HSE06 run on high-temperature Ru₂Ge₃, (001) surface plane, a half-occupied layer of Ru termination above 2 Ge, from the bulk band edges finished: CBM depth below vacuum = 3.1 eV
RPA+ on r2SCAN's orbitals run on zinc-blende aluminum arsenide, interstitial S (Sᵢ) diffusion, doubly negative finished: energy barrier for migration in three dimensions = 1.46 eV
r2SCAN with HSE06 band edges run on KBH4 in P42/nmc, Sr on K's site finished: E(+1/0) - E_VBM = 6.80 eV, donor ionization energy (+1/0) = 0.60 eV
r2SCAN+rVV10 run on gallium(II) selenide in P-6m2, V_Ga× defect, 2g site at (0, 0, 0.08), under Ga-rich conditions finished: unrelaxed formation energy E_f = 3.68 eV
r2SCAN with HSE06 band edges run on Os2Si3 in Pbcn, Al on Si's site, site 8d at 0.18 0.06 0.59, in the growth that favours it most finished: defect formation energy with EF halfway between the VBM and CBM = 0.33 eV
r2SCAN run on skutterudite iridium triarsenide, (100) surface plane, a half-occupied layer of As termination above As and Ir finished: surface energy σ = 1.4 J m⁻²
r2SCAN+rVV10 run on CsLuCdTe₃ in Cmcm, (011) surface plane, Cd termination above Te finished: Cd surface-atom displacement along the outward normal, referenced to the slab center = -0.26 Å
PBE0 run on alpha-quartz silicon dioxide, (C_O–Ga_Si) defect complex (remark: C_O–Ga_Si(+1) has rearranged away from the named sites; C_O–Ga_Si can rearrange into a lower defect) finished: E(+1/0) - E_VBM = 4.37 eV
r2SCAN+rVV10 run on Mg2Cd2Te3Se in C2, (100) surface, ending in Cd (out of MgCd) over 2 Te, MgCd and TeSe, from the bulk band edges finished: CBM depth below vacuum = 3.7 eV
HSE06 run on RuSi₄P₄ in P1, (101) surface plane, P termination above P and Si, from the bulk band edges finished: CBM depth below vacuum = 3.7 eV
r2SCAN with HSE06 band edges run on strontium stannate in Cmcm, V_Sr defect (remark: further charges may be stable) finished: luminescence band width at room temperature for capture of an electron by the defect with charge -1 = 0.64 eV
r2SCAN run on CuMn3(PO4)4 in Pm, (001) surface, ending in O over P and O (remark: The work function lies outside the usual range, so it may be wrong) finished: work function = 9.2 eV
r2SCAN+U run on Rb3MnF5 in I4/mcm, neutral F vacancy, site 16l at 0.15 0.65 0.35, F-rich finished: defect formation energy = 5.6 eV
r2SCAN with HSE06 band edges run on Rb₂NaAl₆F₂₁ in C2, O_F defect, multiplicity 4, Wyckoff letter c, fractional position 0.03, 0.65, 0.29 (remark: By its imaginary polar vibration the perfect crystal would distort at 0 K, and these numbers are for the undistorted form) finished: E(+1/0) - E_VBM = 1.47 eV, donor ionization energy (+1/0) = 8.10 eV, acceptor ionization energy (0/-1) = 4.33 eV, E_CBM - E(0/-1) = 5.23 eV
r2SCAN run on SiC, Ga migration by the vacancy mechanism, 4H, on Si's site, paired with a vacancy of Si, charge -1, unpaired electrons: 2 (remark: this method missed its lab check) finished: ΔEm for migration in the (0 0 1) plane = 4.89 eV
r2SCAN run on wurtzite beryllia in P6₃mc, interstitial Mo (Moᵢ) diffusion, doubly positive, unpaired electrons: 2 finished: ΔEm for migration in the (0 0 1) plane = 1.62 eV, upper-bound migration barrier for 3D percolation = 2.00 eV
HSE06 run on aluminum trichloride in C2/m, (110) surface plane, Cl termination above Al, from the bulk band edges finished: E_vac − E_VBM = 9.8 eV
r2SCAN with HSE06 band edges run on Y₄Ga₂O₉ in P2₁/c, Y_Ga defect, on the 4e position, fractional coordinates 0.09, 0.67, 0.39 finished: no. of unpaired electrons for defect charge +3 = 1, no. of unpaired electrons for defect charge +2 = 0.00, no. of unpaired electrons for defect charge +1 = 1, no. of unpaired electrons for defect charge 0 = 0.00, no. of unpaired electrons for defect charge -2 = 0.00
r2SCAN run on Nb₃As in P4₂/n, (110) surface plane, Nb termination above Nb and Nb finished: surface energy σ = 1.7 J m⁻²
r2SCAN with HSE06 band edges run on stannite-type copper cadmium tin selenide, V_Cd defect (remark: further charges may be stable) finished: acceptor ionization energy (0/-1) = 0.04 eV, E_CBM - E(0/-1) = 0.57 eV, E(-1/-2) - E_VBM = 0.14 eV, E_CBM - E(-1/-2) = 0.47 eV
r2SCAN run on alpha-magnesium pyrovanadate, (001) surface plane, O (out of MgVO) termination above a half-occupied layer of O, MgV (out of MgVO) and O finished: occupied surface-state level above the bulk VBM = 0.79 eV, direction-averaged surface stress (tensile positive) = 0.6 N/m
r2SCAN with HSE06 band edges run on AgCuAl2S4 in I-42m, Cu on Ag's site, in the growth that favours it most finished: E_f(q = 0, EF = E_VBM) = -0.09 eV, E_f(q = -1, EF = E_VBM) = 3.22 eV, E_f(q = -2, EF = E_VBM) = 5.99 eV
r2SCAN run on Ti₂NbSi₆ in C222, (110) surface plane, a half-occupied layer of Ti termination above 2 Si finished: surface energy σ = 2.0 J m⁻²
HSE06 run on LaNb₃O₉ in P2₁/m, (10-1) surface plane, 2 O termination above La and O, from the bulk band edges finished: CBM depth below vacuum = 2.7 eV